Simulation summary

Boltzmann equation in r2SCAN predicts that π-thulium borate (temperature: 300) has an orientationally averaged κ_lat at 300 K from r2SCAN of 5.25 W m⁻¹ K⁻¹, a r2SCAN BTE phonon thermal conductivity κ_ph in the direction of poorest heat conduction at 300 K of 4.63 W m⁻¹ K⁻¹, a κ_L anisotropy (max/min) at 300 K from the r²SCAN phonon BTE of 1.37, an average frequency-normalised phonon broadening at 300 K at the r2SCAN level of 2.3 % and an off-diagonal share of the lattice thermal conductivity at 300 K from r2SCAN Boltzmann transport of 8.34 %.